DFT results

Crystal & Symmetry & Method & Result \\
\hline
PdAgAuIn & No. 216 & DFT (r2SCAN) & volume 17 Å³/atom \\
SrRhCuSi2 & No. 119 & DFT (r2SCAN) & elastic constant (C11) 178 GPa; elastic constant (C12) 56.0 GPa; elastic constant (C13) 67.3 GPa; elastic constant (C33) 117 GPa; elastic constant (C44) 69.3 GPa; elastic constant (C66) 40.4 GPa \\